{"compound": "Ni2PdIn", "space_group": "P4/mmm", "method": "DFT (PBEsol)", "formation energy [eV per atom]": -0.17}
{"compound": "Rb3BAs2", "space_group": "C2/c", "system": "under 1.5 GPa", "method": "PBEsol0", "calculated band gap [eV]": 2.93}
{"compound": "CsNaZnO2", "space_group": "C2/c", "method": "r2SCAN meta-GGA", "volume [Å³ per atom]": 16.5}
{"compound": "CsSnTlCl6", "space_group": "P312", "method": "DFT (PBEsol)", "remark": "doubtful", "hole mass (harmonic mean over directions) [m_e]": 8.442}
{"compound": "K2PdCl3Br", "space_group": "Amm2", "method": "r2SCAN+SOC", "formation energy [eV per atom]": -1.58}
{"compound": "Sb2ScAlO6", "space_group": "R3m", "system": "[1-100], [0001] shear strain component = +1.5%", "method": "rev-vdW-DF2", "calculated band gap [eV]": 3.24}
{"compound": "MnFeCo2Ni6", "space_group": "Pm", "method": "DFT (PBEsol)", "density of states within about 0.4 eV of the Fermi level [states/eV per atom]": 1.327, "spin polarisation near the Fermi level [%]": -30.98, "highest zone-centre vibration of the computed cell [cm⁻¹]": 306.7, "largest spin moment on one atom [μB]": 2.073, "energy of mixing from FeCoNi3 and MnCoNi3 in the R3m structure [meV/atom]": 10.84}
{"compound": "Sn7Si", "space_group": "I-42m", "method": "DFT (PBEsol)", "density of states within about 0.2 eV of the Fermi level [states/eV per atom]": 0.502}